First-principles data

Calculations on YAlCO in R3̄m with MACE-MPA-0 (machine-learned potential) (remark: without LO-TO splitting) yield a highest phonon wavenumber at q = 0 (without LO–TO splitting) of 653 cm^-1.